Simulation summary

crystal	space group	system	theory	result
Fe5Ni3	R3m	-	DFT-r2SCAN	mean density of states in a window of roughly ±0.4 eV centred on EF 0.849 states/eV per atom; degree of spin polarisation around EF -68.15 %; maximum local spin moment 2.944 μ_B
Bi3La7N2	I4/mmm	-	HISS	mean density of states in a window of roughly ±0.4 eV centred on EF 0.603 states/eV per atom
Cu6InO8Cl	Fm-3m	neutral H interstitial, 32-atom cell	DFT-r2SCAN	mean density of states in a window of roughly ±0.4 eV centred on EF 0.436 states/eV per atom
YCa2SrSe4	P2/m	neutral Ca antisite on the Y site, 32-atom supercell	DFT-r2SCAN	mean density of states in a window of roughly ±0.4 eV centred on EF 0.235 states/eV per atom
In6ZnY	P4/mmm	neutral vacancy on the Y sublattice, 32-atom supercell	DFT-HSE06	mean density of states in a window of roughly ±0.4 eV centred on EF 0.410 states/eV per atom
NiIr4	C2/m	-	SOGGA	mean density of states in a window of roughly ±0.4 eV centred on EF 1.151 states/eV per atom; degree of spin polarisation around EF -1.74 %; maximum local spin moment 0.073 μ_B
Ir3HfCa2	P63/mmc	neutral Hf antisite on the Ir site, 36-atom supercell	TM	mean density of states in a window of roughly ±0.4 eV centred on EF 0.625 states/eV per atom
Al4Ag3AuSr2	C222	-	optB88-vdW	mean density of states in a window of roughly ±0.4 eV centred on EF 0.476 states/eV per atom
Sc8Te	P-62m	neutral vacancy on the Sc sublattice (12-fold site), 27-atom supercell	DFT-HSE06	mean density of states in a window of roughly ±0.4 eV centred on EF 0.722 states/eV per atom
MnTa2	I4/mmm	neutral vacancy on the Mn sublattice, 27-atom supercell	DFT-PBEsol	mean density of states in a window of roughly ±0.4 eV centred on EF 0.523 states/eV per atom
Pt2TaSSe5	Cm	-	rVV10	mean density of states in a window of roughly ±0.4 eV centred on EF 0.495 states/eV per atom
AlRh2Nb	P4/mmm	neutral vacancy on the Al sublattice, 32-atom supercell	DFT-PBEsol	mean density of states in a window of roughly ±0.4 eV centred on EF 0.643 states/eV per atom
ordered Sc1.5Al0.5N	P63/mmc	neutral vacancy on the N sublattice, 48-atom supercell	OFR2	mean density of states in a window of roughly ±0.4 eV centred on EF 0.393 states/eV per atom
PdRh5Y6	Cmmm	neutral Pd antisite on the Rh site (site 2 of 3), 36-atom supercell	EV93	mean density of states in a window of roughly ±0.4 eV centred on EF 0.515 states/eV per atom
NbMoPt14	P4/mmm	neutral Pt vacancy (site 1 of 5), 32-atom cell	DFT-PBEsol	mean density of states in a window of roughly ±0.4 eV centred on EF 0.954 states/eV per atom
CrMoC2	P-3m1	vanadium atom occupying a Cr lattice site (site 1 of 2), 1 out of 8	DFT-PBEsol	mean density of states in a window of roughly ±0.4 eV centred on EF 0.491 states/eV per atom
Au3Ni	I4/mmm	Pd atom occupying an Au lattice site (site 3 of 3), doped with 16.7% palladium	DFT-r2SCAN	mean density of states in a window of roughly ±0.4 eV centred on EF 1.230 states/eV per atom
Co2HfSi2	I4/mmm	Ir substituting for Co, 1 in 10	DFT-PBEsol	mean density of states in a window of roughly ±0.4 eV centred on EF 0.527 states/eV per atom
CrW3CN3	P3m1	-	DFT-r2SCAN	mean density of states in a window of roughly ±0.4 eV centred on EF 0.513 states/eV per atom
Al9Ni2Sr	P6/mmm	-	AM05	mean density of states in a window of roughly ±0.4 eV centred on EF 0.321 states/eV per atom
IrGe4	P3121	-	MS-PBEl	mean density of states in a window of roughly ±0.4 eV centred on EF 0.228 states/eV per atom
Al2AuZr2	C2/m	Ga atom occupying an Au lattice site, 1 out of 6	DFT-PBEsol	mean density of states in a window of roughly ±0.4 eV centred on EF 0.604 states/eV per atom
W2V2S5Te3	Pm	neutral W vacancy (4-fold site), 24-atom cell	HSE06+D3(BJ)	mean density of states in a window of roughly ±0.4 eV centred on EF 0.305 states/eV per atom
Nb5Ti5Si6	Amm2	Ta atom occupying a Nb lattice site (next to 6 Nb, 5 Si and 4 Ti), 1 out of 10	MS-B86bl	mean density of states in a window of roughly ±0.4 eV centred on EF 0.758 states/eV per atom
AlZn3Cu4Ca2	P-4m2	-	DFT-PBEsol	mean density of states in a window of roughly ±0.4 eV centred on EF 0.449 states/eV per atom
ordered Sr0.5Ca0.5Si0.5Ge0.5N	Pm	-	DFT (LDA)	mean density of states in a window of roughly ±0.4 eV centred on EF 0.190 states/eV per atom
VPt3Te8	P-3m1	Hf substituting for Pt (site 2 of 2), 1 in 9	r²SCAN+D3(BJ)	mean density of states in a window of roughly ±0.4 eV centred on EF 0.452 states/eV per atom; degree of spin polarisation around EF 39.51 %; net μ_spin per cell 5.393 μ_B; maximum local spin moment 2.134 μ_B
NiCo3Mn4	P4/mmm	-	DFT-r2SCAN	mean density of states in a window of roughly ±0.4 eV centred on EF 0.617 states/eV per atom; degree of spin polarisation around EF 68.28 %; maximum local spin moment 3.470 μ_B
Al3Ti	R-3m	-	DFT-r2SCAN	mean density of states in a window of roughly ±0.4 eV centred on EF 0.499 states/eV per atom
MgSc3N	P1	neutral Sc vacancy (site 2 of 6), 30-atom cell	WC	mean density of states in a window of roughly ±0.4 eV centred on EF 1.034 states/eV per atom
In2ZnY	P4/mmm	neutral Zn antisite on the In site, 32-atom supercell	DFT-PBEsol	mean density of states in a window of roughly ±0.4 eV centred on EF 0.397 states/eV per atom
NiAl2O4	I41/amd	Hf substituting for Ni, 1 in 4	DFT-PBEsol	mean density of states in a window of roughly ±0.4 eV centred on EF 0.285 states/eV per atom; degree of spin polarisation around EF -99.61 %; net μ_spin per cell 4 μ_B; maximum local spin moment 1.218 μ_B